{"formula": "initially clean W(110) with 7.1 Cl atoms added per nm²", "case": "recoil ejection of Cl from the surface, kick along the outward normal to the Cl atom, which has 3 Cl-W bonds to the surface and is outermost, 0.85 nm² cell at 0 K, one trajectory after a recoil of 4.3 eV", "xc": "r2SCAN molecular dynamics", "remark": "the fragment may still share charge with the slab where its flight was stopped", "maximum attractive force on the departing Cl atom [eV/Å]": 1.87, "outward normal displacement of Cl at peak force [Å]": 0.59, "polar emission angle as the Cl comes clear of the surface [°]": 9, "kinetic energy of the outgoing chlorine atom transverse to the surface normal as it comes free [eV]": 0.02, "slab KE as Cl clears the surface [eV]": 0.12, "largest substrate-atom displacement u_max at the instant the emitted Cl gets clear [Å]": 0.18}